With HSE06, we obtain for La on Sr's site in SrSnV2O8 [C2/c] (remark: further charges may be stable) a donor level (0/1+) above Ev of 3.78 eV and a donor level (0/1+) below Ec of 1.08 eV.
Calculations on the point defect V_In in ordered In0.75Al0.25N [#8] (2a position, fractional coordinates 0.24, 0, 0.91, equilibrated with the crystal's decomposition phases) with r2SCAN with HSE06 band edges (remark: further charges may be stable) yield a defect formation energy at mid-gap of 4.62 eV.
Calculations on the point defect Cl_O in thoreaulite (SnTa2O6) (crystallographic site 8f, atomic coordinates (0.07, 0.08, 0.59)) with r2SCAN with HSE06 band edges yield a number of unpaired electrons in the +1 charge state of 0.00, a number of unpaired electrons in the 0 charge state of 1 and a number of unpaired electrons in the -1 charge state of 0.00.
Calculations on S on N's site next to S on N's site in BN [F-43m] with PBE0 yield a metastable double donor level (1+/2+) above Ev of 5.63 eV and a metastable donor level (0/1+) above Ev of 5.43 eV.
Calculations on the point defect F_P in SrZnPF [#129] (Δμ at the growth limit of lowest defect ΔHf) with r2SCAN with HSE06 band edges (remark: further charges may be stable) yield a defect formation energy of the +2 charge state for EF at the valence band edge of 1.01 eV, a defect formation energy of the +1 charge state for EF at the valence band edge of 1.51 eV and a defect formation energy of the 0 charge state for EF at the valence band edge of 1.83 eV.
Calculations on the (001) surface of UCoGa5 [P4/mmm] (ending in half a plane of Co over 2 Ga) with r2SCAN yield an E_surf of 1.56 J m-2.
With HSE06, we obtain for interstitial hafnium (Hf_i) diffusion in wurtzite GaN (+4 charge state) (remark: In r2SCAN a form with the displaced host atom further from the guest, or the host further rearranged, lies up to 0.2 eV below the lowest compact form; this method missed its lab check) a migration barrier in the (0 0 1) plane of 1.70 eV.
With r2SCAN with HSE06 band edges, we obtain for Ho on Sn's site in Ti3Sn7O20 [Cmmm] (site 2c at 0.5 0 0.5, in the growth that favours it most) (remark: further charges may be stable) a defect formation energy of the -1 charge state for EF at the valence band edge of 2.82 eV.